crystal, space group, case, measured, method, result
zircon-type ScPO₄, -, +2.4% uniaxial strain along [100], -, mBJ, electron effective mass 6.47 m_e
trigonal Pt₇Fe₂, P3̄1m, +1.5% uniaxial strain along [0001], -, PBEsol+SOC, magnetic moment 0.9 μB/atom
trigonal ordered Mg₀.₅Zn₀.₅Se, P3m1, -, -, r2SCAN meta-GGA, volume 24 Å³/atom
rhombohedral Mn₂S₃, R3̄c, at 3 GPa, -, DFT-LDA, density of states within about 0.2 eV of the Fermi level 0.677 states/eV per atom; largest spin moment on one atom 1.849 μB
tetragonal Al₂CuRh, P4/mmm, -, -, WC, lowest optical phonon at the zone centre (negative if imaginary) 135.3 cm⁻¹
tetragonal ordered LaPt₂Ga₀.₅Al₁.₅, P4̄m2, -, -, PET-OMat-S (machine-learned potential), elastic constant C11 149.4 GPa; elastic constant C12 78.51 GPa; elastic constant C13 100.8 GPa; elastic constant C33 152.1 GPa; elastic constant C44 33.76 GPa
orthorhombic MoZnO₄, Cmcm, -, MoZnO4 (P-1): density = 4.34 g/cm³, r2SCAN meta-GGA, density 4.764 g/cm³; mean distance to the nearest neighbour 1.815 Å; lattice constant a 5.765 Å; lattice constant b 8.593 Å; lattice constant c 6.341 Å; mean distance from the Zn site to its 4 nearest neighbours 2.085 Å
PtS2, R-3m, -, -, evGW0@PBEsol, calculated smallest direct gap 2.274 eV